- h-WO3(10-10) surface (P6/mmm), top layer half a layer of WO, then 2 O, from the bulk band edges: DFT-r2SCAN VBM depth below vacuum 8.33 eV
- BaVAs2O8 (P21/c), (010) surface, ending in O over O, As and O, from the bulk band edges: r2SCAN+U VBM depth below vacuum 7.63 eV